{"formula": "potassium iron molybdenum oxide (KFeMo2O8)", "sg": "No. 164", "case": "(10-10) face, 9.8 Å thick film", "xc": "DFT-r2SCAN", "remark": "doubtful: two programs disagree under PBEsol", "magnetic moment [μ_B/atom]": 0.42}
{"formula": "V4SbSe8", "sg": "F-43m", "case": "(001) surface, 15.3 Å film", "xc": "optPBE-vdW", "magnetic moment [μ_B/atom]": 0.56}
{"formula": "ScVSb", "case": "(001) film, about 13 Å thick (on the ordered crystal's own axes), with Zr for the outermost Sc", "xc": "DFT-PBEsol", "magnetic moment [μ_B/atom]": 0.05}
{"formula": "BaFe2P2O8", "sg": "R-3", "xc": "DFT-PBEsol", "magnetic moment [μ_B/atom]": 0.62}
{"formula": "scandium iron carbide (Sc3FeC4)", "sg": "No. 71", "case": "(010) face, 4.3 Å thick film", "xc": "DFT-HSE06", "magnetic moment [μ_B/atom]": 0.06}
{"formula": "W-Fe-Pt compound WFePt2", "sg": "No. 123", "case": "(110) face, 7.7 Å thick film", "xc": "DFT-HSE06", "magnetic moment [μ_B/atom]": 0.88}
{"formula": "rubidium cobalt fluoride (Rb2CoF4)", "sg": "No. 139", "case": "(001) face, 20.5 Å thick film", "xc": "DFT-PBEsol", "magnetic moment [μ_B/atom]": 0.43}
{"formula": "Ag2Cu2O6Te(010) slab", "sg": "No. 12", "case": "4.4 Å thick film", "xc": "DFT-r2SCAN", "remark": "not the ground state", "magnetic moment [μ_B/atom]": 0.18}
{"formula": "barium rhenium fluoride (BaReF6)", "sg": "No. 166", "case": "(11-20) face, 7.5 Å thick film", "xc": "DFT-r2SCAN", "magnetic moment [μ_B/atom]": 0.38}
{"formula": "Ti-Cr-Pd compound Ti4CrPd3", "sg": "No. 123", "case": "(110) face, 6.2 Å thick film", "xc": "DFT-r2SCAN", "magnetic moment [μ_B/atom]": 0.57}
{"formula": "Co-Ag compound Co3Ag", "sg": "No. 187", "case": "(11-20) face, 7.7 Å thick film", "xc": "DFT-HSE06", "magnetic moment [μ_B/atom]": 1.51}
{"formula": "Co-Pt-Ni-Al compound Co2PtNi3Al6", "sg": "No. 10", "case": "(100) face, 12.2 Å thick film", "xc": "DFT-HSE06", "magnetic moment [μ_B/atom]": 0.23}
{"formula": "ClEuO3Ti", "case": "(100) film, roughly 9 angstroms thick", "xc": "DFT-PBEsol", "magnetic moment [μ_B/atom]": 1.00}
{"formula": "potassium osmium bromide (K2OsBr6)", "sg": "No. 12", "xc": "PBEsol+SOC", "magnetic moment [μ_B/atom]": 0.16}
{"formula": "Fe-Pt-Pd-Ni compound Fe2Pt2PdNi3", "sg": "No. 12", "xc": "DFT-r2SCAN", "magnetic moment [μ_B/atom]": 1.27}
{"formula": "K2NaCrH6", "sg": "Fm-3m", "xc": "GAM", "magnetic moment [μ_B/atom]": 0.30}